[DFT-PBEsol] ZrPbLa2O6 (R3, No. 146) (remark: doubtful): direction-averaged hole mass m_h (harmonic mean) = 3.389 m₀
[DFT-PBEsol] YNaRbCsCl6 (F-43m, No. 216), -2.4% equibiaxial strain in (001), other strain components zero (remark: doubtful): direction-averaged hole mass m_h (harmonic mean) = 1.567 m₀
[optB88-vdW] ReVMo2S8 (Imm2, No. 44), (010) biaxial strain, ε = +1.2%: direction-averaged hole mass m_h (harmonic mean) = 0.805 m₀
[DFT-PBEsol] InCd2AgS4 (I-42m, No. 121): direction-averaged hole mass m_h (harmonic mean) = 0.248 m₀, Hill shear modulus = 16.77 GPa, Hill-averaged Young's modulus = 46.17 GPa, elastic tensor component C11 = 74.75 GPa, elastic tensor component C12 = 56.35 GPa
[DFT-r2SCAN] La2NiZrO6 (R-3) (remark: not the ground state; doubtful): direction-averaged hole mass m_h (harmonic mean) = 1.002 m₀
[MVS] CsKCa2P2 (P4mm): direction-averaged hole mass m_h (harmonic mean) = 0.915 m₀, median optical transition energy = 4.791 eV
[rev-vdW-DF2] beta-TeO2 (Pbca), at 2 GPa: direction-averaged hole mass m_h (harmonic mean) = 0.808 m₀
[PBEsol+D3] KSbI4 (C2/m, No. 12): direction-averaged hole mass m_h (harmonic mean) = 0.446 m₀, Hill shear modulus = 8.34 GPa, Hill-averaged Young's modulus = 21.91 GPa, Poisson's ratio from the Hill-averaged bulk and shear moduli = 0.314
[DFT-PBEsol] PbBi2SrO6 (R3, No. 146): direction-averaged hole mass m_h (harmonic mean) = 5.647 m₀, median optical transition energy = 5.192 eV
[TASK] post-perovskite PtCaO3, +0.75% shear deformation between [100] and [010] (remark: doubtful): direction-averaged hole mass m_h (harmonic mean) = 2.153 m₀
[DFT-r2SCAN] HfZnCuLiS4 (P222, No. 16), +1% [010] uniaxial strain: direction-averaged hole mass m_h (harmonic mean) = 1.433 m₀, strain energy = 0.156 meV atom⁻¹, stress along the uniaxial loading direction (positive for tension) = 0.336 GPa
[DFT-r2SCAN] CdZn4S2Se3 (R3m), -1.2% biaxial strain in the (0001) plane: direction-averaged hole mass m_h (harmonic mean) = 0.332 m₀, strain energy = 2.718 meV atom⁻¹, mean biaxial stress (tension positive) = -1.547 GPa